PBEsol on HSE06 geometries run on baddeleyite-type HfO2, Mg-for-Hf substitution complexed with the Li interstitial (Mg_Hf–Li_i), charge 0, spin 1/2, about C1 symmetry, nucleus: Hf with 7 O at 2.03 to 2.23 Å, 2.18 Å from the atom with the most spin (remark: this charge is never the stable one; the isotropic part lacks core polarization) finished: isotropic hyperfine coupling constant of ¹⁷⁷Hf = -12.7 MHz, ¹⁷⁷Hf anisotropic hyperfine parameter b (A∥ = a + 2b) = -0.40 MHz